Formula & Symmetry & Case & Functional & Remark & Result & lab value \\
\hline
VFe2Al & Fm-3m & (110) surface, 8.0 Å film & PET-OMat-S (machine-learned potential) & - & surface energy γ 2.75 J/m2 & - \\
TaNbP2 & Cm & (010) surface, 8.4 Å film & r2SCAN+rVV10 & doubtful: it includes the strain energy of another functional's geometry & surface energy γ 3.12 J/m2 & - \\
WC-type NbN & P-6m2 & - & revPBE & - & average DOS within approximately ±0.2 eV of the Fermi level 0.117 states/eV per atom & - \\
Al$_{2}$AsSb & No. 156 & (11-20)-oriented surface, 10.4 Å thick film & hybrid DFT (HSE06) & - & electron affinity χ 3.71 eV & - \\
InGaAl2O6 & R3 & - & DFT-PBE & - & a-axis length 5.069 Å; unit cell dimension c 13.49 Å; ρ 5.549 g cm⁻³; average nearest-neighbor distance 1.926 Å; average bond length from Al to its 6 closest atoms 1.955 Å & - \\
ilmenite-type zinc metastannate & - & (0001)-oriented surface, 4.7 Å thick film & PET-OMAD-S (machine-learned potential) & - & surface energy γ 0.45 J/m2 & - \\
WMo$_{2}$C$_{3}$ & No. 187 & (11-20)-oriented surface, 4.3 Å thick film & DFT (LDA) & - & vacuum work function 4.63 eV & - \\
TaNb2V3N6 & P31m & - & vdW-DF-cx & doubtful: it includes the strain energy of another functional's geometry & mixing enthalpy with respect to P3m1 NbVN$_{2}$ and P3m1 TaVN$_{2}$ -0.106 meV per atom & - \\
Ge2SSe & R3m & neutral H interstitial, 28-atom cell & DFT (LDA) & - & maximum displacement of a host atom from its unrelaxed position 0.413 Å & - \\
Sc$_{4}$AlGaN$_{6}$ & No. 12 & (010)-oriented surface, 4.6 Å thick film & SevenNet-l3i5 (machine-learned potential) & - & surface energy γ 2.40 J/m2 & - \\
TaW$_{3}$Mo$_{2}$ & No. 38 & - & SevenNet-0 (machine-learned potential) & - & Hill-averaged shear modulus G$_{H}$ 32.97 GPa; aggregate Young's modulus Y (VRH) 95.13 GPa; frequency of the highest optical mode at Γ in the computed cell 188.3 cm⁻¹; mixing enthalpy with respect to Fmmm W$_{2}$Mo and Fmmm Ta$_{2}$Mo -93.35 meV per atom; ν$_{H}$ 0.443; longitudinal acoustic velocity (polycrystalline average) 4.532 km/s & - \\
MoSeTe & No. 12 & - & PET-MAD-S 1.6+D3(BJ) (machine-learned potential) & - & compression modulus 36 GPa & - \\
La3PTe2 & I4/mmm & - & DFT-PBEsol & - & formation energy per atom -1.61 eV atom⁻¹ & - \\
Ga6As2SbP3 & Cm & - & MACE-MPA-0+D3(BJ) (machine-learned potential) & - & formation energy per atom -0.31 eV atom⁻¹ & - \\
gallium phosphide & - & (110)-oriented surface, 9.6 Å thick film & DFT-PBEsol & - & surface energy γ 0.89 J/m2 & surface energy 1.9 J/m² (zinc-blende, (110) face) \\
SnSiS4 & P-4m2 & neutral Si vacancy, 24-atom cell, from the pure elements & rVV10 & doubtful & energy of formation 4.74 eV & - \\
CuSnO$_{2}$ & No. 99 & 2D sheet, 1 monolayer & PBE+D3(BJ) & - & energy of cleavage 0.36 J/m2 & - \\
SnSi$_{9}$ & No. 160 & Sb$_\text{Sn}$, 1 in every 4 substituted & DFT (LDA) & doubtful: it includes the strain energy of another functional's geometry & energy of substitution 0.32 eV & - \\
CuAgBr$_{2}$ & No. 115 & - & PBE0 & - & calculated largest energy gap near the Fermi level 2.685 eV; calculated E$_{LUMO}$ − E$_{HOMO}$ 2.685 eV & - \\
alpha-cristobalite-like carbon dioxide & - & (001)-oriented surface, 4.2 Å thick film & hybrid DFT (HSE06) & - & VBM depth below vacuum 10.63 eV & - \\
CoNi$_{2}$Si$_{6}$ & No. 164 & (10-10)-oriented surface, 6.6 Å thick film & DFT-PBE & - & average nearest-neighbor distance 2.299 Å; distance between the top and bottom atomic planes of the slab 5.417 Å; shortest interatomic contact 2.252 Å & - \\
SiC & P63mc & neutral Si-on-C antisite (site 1 of 2), under +3.6% of biaxial strain in the (0001) plane, 32-atom cell & PBE0 & - & calculated largest energy gap near the Fermi level 2.456 eV; calculated E$_{LUMO}$ − E$_{HOMO}$ 2.456 eV & undoped SiC (4H, P63mc): band gap 3.27 eV (298 K) \\
MgTaVO$_{6}$ & No. 38 & - & DFT (r2SCAN) & doubtful & hole eff. mass (directional harmonic avg.) 3.168 m0 & - \\
In$_{3}$GaSe$_{2}$S$_{2}$ & No. 156 & In$_\text{i}^{0}$, pure-element reservoirs, 32-atom supercell & PBE+D3(BJ) & - & energy of formation 1.51 eV & - \\
Ti2N2O & Cmc21 & F substituting for O, 1 in 6 & DFT (r2SCAN) & - & a-axis length 10.07 Å; unit cell dimension b 6.068 Å; unit cell dimension c 5.435 Å; average bond length at the dopant site (2 nearest neighbors) 1.949 Å; change in cell volume per atom 1.154 % & - \\
Mg2Zn4S3Se3 & P3m1 & Cu substituting for Zn (site 2 of 4), 1 in 12 & DFT (r2SCAN) & - & a-axis length 3.944 Å; unit cell dimension c 19.64 Å; average bond length at the dopant site (4 nearest neighbors) 2.362 Å; change in cell volume per atom -0.603 % & - \\
HfPtSe4 & P-3m1 & - & DFT (LDA) & - & average DOS within approximately ±0.4 eV of the Fermi level 0.171 states/eV per atom & - \\
geversite (platinum diantimonide) & - & (001)-oriented surface, 6.5 Å thick film & DFT (r2SCAN) & - & calculated band gap E$_{g}$ 0.22 eV & bulk PtSb2 (Pa-3): band gap 0.1 eV (indirect, approximate, optical absorption) \\
α-mercuric iodide & No. 137 & 2D sheet, 3-layer & DFT (LDA) & - & electron affinity χ 4.91 eV & - \\
HfTiNO & R3m & - & MACE-MPA-0 (machine-learned potential) & - & formation energy per atom -2.15 eV atom⁻¹ & - \\
Co$_{3}$RuSi$_{8}$ & No. 221 & - & AM05 & - & average DOS within approximately ±0.4 eV of the Fermi level 0.410 states/eV per atom & - \\
beta-molybdenum disilicide & - & (0001)-oriented surface, 11.0 Å thick film & DFT (r2SCAN) & doubtful: it includes the strain energy of another functional's geometry & surface energy γ 2.12 J/m2 & - \\